Simulation summary

Within r²SCAN, 3C-SiC (F-43m) with Tl on 1.56% of the C sites (7.6×10²⁰ cm⁻³) (periodic array of neutral dopants, at the undoped r2SCAN lattice, no spin-orbit coupling) (remark: not checked against measurements; its carriers are neither clearly free nor bound) is found to have a thallium character of the conduction band edge of 2.1 % and a spin splitting at the bottom of the conduction band (E_minority − E_majority) of 0.008 eV.